First-principles data

amorphous 27.4In2O3-49.7SnO2-22.9ZnO (mol%); r2SCAN (remark: a learned potential made the glass); static relative permittivity: 15.825
a-Ge22S63Te15; r2SCAN (remark: a learned potential made the glass); static relative permittivity: 7.706
amorphous 47BaO–20.5Al2O3–32.5SiO2 (mol%); r2SCAN (remark: a learned potential made the glass); static relative permittivity: 9.656
amorphous Si56Al26Zr18 oxynitride with 48% N; r2SCAN (remark: a learned potential made the glass); static relative permittivity: 10.478